First-principles data

Task: estimate the r²SCAN with semicore states result for an O atom (bonded to 3 Ga at 1.84 to 1.94 Å) (the highest in coupling of 3 such) in amorphous GaZnO_x (Ga/Zn = 5/1) (defect-free, quenched sample 1) (remark: such values missed their lab check; a learned potential made the glass).
Answer: electric quadrupole coupling constant C_Q of the O-17 nucleus 6.74 MHz

Task: estimate the scalar-relativistic LDA result for an isolated Zr⁰–Sb⁰ atom pair (lowest electronic state found, head-on collision, by centre-of-mass energy) (remark: not checked against measurements).
Answer: minimum interatomic separation R_min in a collision at 1000 eV 0.700 Å and minimum interatomic separation R_min in a collision at 3000 eV 0.4959 Å

Task: estimate the rev-vdW-DF2 on r²SCAN+rVV10 geometries result for the reaction Si-CH3 + H2S → Si-SH + CH4 of one molecule with one Si-CH3 bond in hydrogenated a-SiCN containing 39 atom % H (Si36N22C28H54 supercell) (at one 1.88 Å bond picked for a low transition state, with the attacked Si bonded to 1 N and 3 C, and the leaving C to 3 H and 1 Si at angles of 106°, 112° and 116° to the bond) (remark: not checked against measurements; the glass is a bond-switching model).
Answer: initial-state energy (molecule next to the bond) referenced to the free gas and the bare glass -0.38 eV

Task: estimate the RPBE//rev-vdW-DF2 result for the reaction SiF3I* → SiF2I* + F* on Ni/Si-terminated NiSi(111) (remark: only an estimate, as no saddle converged; the reactant is unbound in this method, so this means little).
Answer: ETS − EIS, with the adsorbed reactant as initial state 0.77 eV